First-principles data

## ordered HgSe0.25S0.75 in Cm, No. 8
MACE-MPA-0 (machine-learned potential) results
elastic-constant Debye temperature T_D: 151.4 K